First-principles data

Q: What does r2SCAN+rVV10 give for a single layer of NbOI₂-structured NbOFCl with Cl and F alternating on the bridging sites and the metal atoms paired across Cl (uniform polarization reversal at fixed lattice, at the transition state) (remark: not checked against measurements)?
A: The shortest Nb-O distance (Nb with 6 neighbors) is 1.82 Å, the longest Nb-O distance (Nb with 6 neighbors) is 2.04 Å, the Nb-F distance (Nb with 6 neighbors) is 2.10 Å and the Nb-Cl distance (Nb with 6 neighbors) is 2.43 Å.